Al in bcc W at the Σ = 3 symmetric tilt boundary, GB plane (111), rotation axis [1-10], one solute atom per 0.70 nm² by r2SCAN (remark: this method missed its lab check) → segregation energy at the most stable site, relative to a substitutional site in bulk W (negative = favorable segregation) -0.44 eV